| compound | space group | functional | result |
|---|---|---|---|
| MoRh3Ga2 | P4/mmm | DFT (r2SCAN) | number of 4p electrons per gallium atom in filled states 2.1; occupied Ga 4p band center relative to the Fermi level -4.80 eV |
| InZnAg4 | P4/mmm | DFT (r2SCAN) | number of 5p electrons per indium atom in filled states 2.4; occupied In 5p band center relative to the Fermi level -3.54 eV |
| PuNpK2Br8 | P-1 | r2SCAN+U | number of 3p electrons per potassium atom in filled states 6.0; VBM-referenced center of mass of the occupied K 3p partial DOS -12.87 eV; number of 6d electrons per neptunium atom in filled states 1.6; number of 5f electrons per neptunium atom in filled states 4.2; VBM-referenced center of mass of the occupied Np 5f partial DOS -0.39 eV; number of 6d electrons per plutonium atom in filled states 1.8 |
| In3AgPt4Sr2 | P-4m2 | DFT (r2SCAN) | number of 5p electrons per indium atom in filled states 2.3; occupied In 5p band center relative to the Fermi level -3.05 eV |